compound, symmetry, case, theory, DOS near EF (about ±0.2 eV) [states/eV per atom]
rhombohedral PbSi3Ge4, R3m, -1.5% biaxial strain in the (0001) plane, LAK, 0.131
Ag3BiTe4, I-42m, -, r2SCAN+SOC, 0.477
orthorhombic TaHfN, Pmn21, -, SOGGA, 0.260
trigonal ordered In0.5Ga0.5O, P3m1, -, rVV10, 0.301